Calculated properties

Mo3O16P3 in #2 by r2SCAN+U => calculated lowest direct bandgap 0.90 eV
Ag2ZrSc3 in #123 by r2SCAN meta-GGA => formation energy per atom -0.17 eV/atom
Fe2RhPd3 in Cmmm by r2SCAN meta-GGA => magnetization 1.21 T, DOS spin polarization at E_F -37 %
LiH2C5O4 in #2 by r2SCAN meta-GGA => calculated energy band gap 3.33 eV